First-principles data

BaLi2As2 (100) (space group I4/mmm, no. 139), film 13.5 angstroms in thickness / HSE06 / ionization potential (IP): 3.07 eV
Sn3ZnPt4Ca2 (space group P-4m2, no. 115) / HSE12s / density of states N(E) averaged over approximately E_F ± 0.4 eV: 0.423 states/eV per atom
GeSiS3 (space group P2_1/c, no. 14), freestanding sheet, 1-layer / HSE06 / calculated minimum vertical band gap: 3.339 eV
Sn5Ga3Ba2 (space group P-4m2, no. 115), neutral tin vacancy (site 3 of 4), 30 atoms per supercell, pure elements as reference / r²SCAN+SOC (remark: doubtful: it includes the strain energy of another functional's geometry) / formation energy E_f: -0.08 eV
Cu3Co (11-20) (space group P-6m2, no. 187), film 3.7 angstroms in thickness / PBEsol / work function Φ: 4.60 eV
MoTa3 (010) (space group P2_1/m, no. 11), film 4.6 angstroms in thickness / PBEsol / E_surf: 2.81 J/m^2
NiPt3 (11-20) (space group R-3m, no. 166), film 6.8 angstroms in thickness / HSE06 (remark: doubtful: it includes the strain energy of another functional's geometry) / E_surf: 2.10 J/m^2
Zn4PdCa2Si3 (space group P-4m2, no. 115), indium incorporated on the zinc sublattice (site 1 of 3), sublattice concentration 1/12 / r²SCAN / density of states N(E) averaged over approximately E_F ± 0.4 eV: 0.288 states/eV per atom
AgAu2Y3Cd2Mg (space group Amm2, no. 38) / MACE-MPA-0 (machine-learned potential) / bulk modulus K: 68 GPa
PdMoTi2 (110) (space group Fm-3m, no. 225), film 11.0 angstroms in thickness / PBEsol / E_surf: 2.42 J/m^2
ordered Rb0.5K0.5AgCl3 (space group P-1, no. 2) / PBEsol / bulk modulus K: 14 GPa
AuRbO (space group I4/mmm, no. 139) / B3LYP / calculated VBM–CBM gap: 3.05 eV
ordered Rb0.5K1.5NaAs (space group P3m1, no. 156), neutral hydrogen interstitial defect, calculated in a cell of 32 atoms / r²SCAN+D4 (remark: doubtful: the moment doesn't fit the electron count, so bands are partly filled on this k-mesh) / total spin magnetic moment of the cell: 0.514 Bohr magnetons / largest atomic spin magnetic moment: 0.087 Bohr magnetons
Co7Nb2, (001) slab, slab thickness of about 12 Å / PBEsol / a: 4.514 Å / unit-cell parameter b: 7.972 Å / average nearest-neighbor distance: 2.379 Å / thickness between the outermost atoms: 9.874 Å
CuCo4 (space group I4/mmm, no. 139) / HSEsol (remark: doubtful: the cells may be in different spin or electronic states, so their differences needn't come from the stated change) / density of states N(E) averaged over approximately E_F ± 0.4 eV: 0.457 states/eV per atom / spin polarization P close to the Fermi level: -55.85 % / largest atomic spin magnetic moment: 1.992 Bohr magnetons
Sc2SeS (space group R3m) / PBEsol (remark: without LO-TO splitting) / maximum zone-center phonon frequency (no LO-TO splitting): 358 cm-1
ordered Hf0.5Zr0.5PdGe (space group Pmn2_1, no. 31) / r²SCAN / Voigt–Reuss–Hill shear modulus: 82.52 GPa / modulus of elasticity (Hill average): 212.0 GPa / E_mix (ref. ZrPdGe and HfPdGe, both Pnma): 0.193 meV per atom / Poisson's ratio (Hill): 0.284 / longitudinal acoustic velocity (polycrystalline average): 5.170 km/s / transverse acoustic velocity v_T in polycrystalline form: 2.837 km/s
BiAg2O3 (space group Pnn2, no. 34), mercury incorporated on the silver sublattice (3-fold site), sublattice concentration 1/8 / HSE06 (remark: doubtful: a missing or small moment may come from starting with too little spin, or none) / substitution energy: 0.38 eV
WVGe4 (110) (space group C2/m, no. 12), film 6.1 angstroms in thickness / LDA / work function Φ: 4.91 eV
Al2Ga4P3Sb3 (space group P3m1, no. 156), lead incorporated on the gallium sublattice (site 2 of 4), sublattice concentration 1/12 / r²SCAN (remark: doubtful) / substitution energy: 1.84 eV
V11Co (space group Immm), (001) surface, 12.3 Å film / PBEsol / E_surf: 2.96 J/m^2
CaSb (10-10) (space group P6_3/mmc, no. 194), film 4.1 angstroms in thickness / revTPSS (remark: doubtful: it includes the strain energy of another functional's geometry) / E_surf: 0.57 J/m^2
InTa3B2 (space group P6_3/mmc, no. 194) / r²SCAN / density of states N(E) averaged over approximately E_F ± 0.4 eV: 0.275 states/eV per atom
InPd3NiGd (space group R3m, no. 160) / SevenNet-0 (machine-learned potential) (remark: doubtful: the cell and its end members may not have kept one structure) / E_mix (ref. GdNi4In and GdPd4In, both F-43m): 1.862 meV per atom
SiTe2 (space group P2_1/c, no. 14), freestanding sheet, 1-layer / r²SCAN+rVV10 / cleavage energy: 0.25 J/m^2
Au3Mn2 (space group Fmmm, no. 69) / PBEsol / a: 4.689 Å / unit-cell parameter b: 4.690 Å / unit cell dimension c: 14.38 Å
CuSrTeO6 (space group P312, no. 149) / PBEsol+U / density of states N(E) averaged over approximately E_F ± 0.4 eV: 0.311 states/eV per atom / spin polarization P close to the Fermi level: 87.00 % / largest atomic spin magnetic moment: 0.559 Bohr magnetons
WZr2Si2 (space group P4/mbm, no. 127) / r²SCAN / a: 6.698 Å / unit cell dimension c: 3.795 Å
InGa4PAs4 (space group R3m), (11-20) surface, 8.1 Å film / LDA (remark: doubtful: it includes the strain energy of another functional's geometry) / E_surf: 0.72 J/m^2
Cu2Y2Mg (100) (space group P4/mbm, no. 127), film 7.6 angstroms in thickness / LDA (remark: doubtful: it includes the strain energy of another functional's geometry) / E_surf: 1.58 J/m^2
Ru3NbGe2 (space group P4/mmm, no. 123), neutral ruthenium vacancy (13-fold site), 24 atoms per supercell, pure elements as reference / LDA / formation energy E_f: 1.68 eV
CoCrGe (space group P6_3/mmc, no. 194), aluminum incorporated on the germanium sublattice, sublattice concentration 1/12 / rVV10 / density of states N(E) averaged over approximately E_F ± 0.4 eV: 1.070 states/eV per atom / spin polarization P close to the Fermi level: 14.32 % / total spin magnetic moment of the cell: 30.1 Bohr magnetons / largest atomic spin magnetic moment: 2.018 Bohr magnetons